Computed values

* dehydrated a-SiO₂ surface carrying free OH groups (1.4 per nm²) alongside strained, exposed Si atoms, C atom (in C8H11O2Si; bonded to H and 2 C; one of 5 alike) of reacted SiPh(OMe)3 (split into C8H11O2Si (on O) and CH3O (on Si)), coverage 0.69 per nm²: r2SCAN on r2SCAN+rVV10 geometries (remark: one small patch, and a learned potential made the glass; the surface is metastable, as it has a lower form; other products may be lower) ground-state Bader charge of C -0.01 e, C Bader charge (core-hole state, incl. hole charge) -1.23 e, Bader electrons gained by the adsorbate upon core-hole creation (overestimates the charge transfer) 0.05, range of initial-state C 1s core-level shifts among like atoms (max − min) 0.10 eV